Task: estimate the r2SCAN+rVV10 result for the band of the Si-Si stretch of SiH3 bonded to Si (mixed with the motion of the slab's own bonds; one mode per cell) at the reacting site after the step SiH4(g) → SiH3* + H* (at two bonded surface atoms (bare Si and bare Si)) on H/Si(110) (H-capped everywhere but the reacting site) (lateral cell size 1.3 nm²) (remark: not checked against measurements; this method's intensities are noisy on Si and Ge, and weak ones by twofold or more; the product may have lower forms; less sure, as it couples to atoms that were held).
Answer: infrared intensity (per cell, field normal to the surface) 0.1 km/mol